First-principles data

Task: estimate the DD-RSH-CAM result for beryllium replacing gallium (BeGa) in zinc-blende GaAs (remark: this method missed its lab check).
Answer: highest stable charge q 0.00 e and lowest stable charge state -1 e

Q: What does DFT-LDA give for wurtzite AlN with silicon substituted on 18.8% of cation sites and a compensating cation-vacancy concentration of 6.25% of cation sites (σ = 0, single SQS configuration, Al36Si9N48) (remark: not checked against measurements)?
A: The lattice constant a is 3.061 Å and the c lattice parameter is 4.914 Å.